Calculated properties

Formula & Space group & Case & Theory & Remark & Electron affinity χ [eV] \\
\hline
NaNpCO5 & Pmn21 & (100) surface, 9.7 Å film & DFT-PBEsol & - & 2.8 \\
KBiSeTe & R3m & (11-20) surface, 8.7 Å film & DFT-r2SCAN & - & 2.9 \\
(101) BiSrCs surface & P4/nmm, No. 129 & 9.6-Å-thick slab & SCAN+rVV10 & - & 1.8 \\
SiSn & P4322 & (110) surface, 8.5 Å film, hydrogen-capped & MS1 & - & 3.6 \\
WTe$_2$ & - & selenium dopant on a tellurium site (Se$_\text{Te}$) in a sheet, 12.5% Se-doped & DFT (LDA) & doubtful & 4.0 \\
ordered MoS$_{1.5}$Te$_{0.5}$ & Pmc2$_1$, No. 26 & ultrathin sheet, 2-layer slab & DFT-HSE06 & doubtful & 5.5 \\
(100) ordered ZnSe$_{0.2}$Te$_{0.8}$ surface & I$\bar{4}$m2, No. 119 & 6.4-Å-thick slab & vdW-DF2 & - & 4.2 \\
(110) ordered Sr$_{0.75}$Ca$_{0.25}$S surface & P4/mmm, No. 123 & 14.7-Å-thick slab & HISS & - & 1.6 \\
(11$\bar{2}$0) CsICl$_6$ surface & R$\bar{3}$m, No. 166 & 15.0-Å-thick slab & DFT-r2SCAN & - & 5.1 \\
As$_2$O$_3$ & - & germanium dopant on an arsenic site (Ge$_\text{As}$) (site 2 of 2) in a sheet, 1 of 8 replaced & DFT (LDA) & - & 5.1 \\
PtSn$_2$Hf$_2$Se$_{10}$ & Cm, No. 8 & ultrathin sheet, 2-layer slab & r²SCAN+rVV10 & - & 4.9 \\
(010) Ca$_6$S$_5$ surface & C2/m, No. 12 & 6.0-Å-thick slab & DFT-r2SCAN & - & 2.4 \\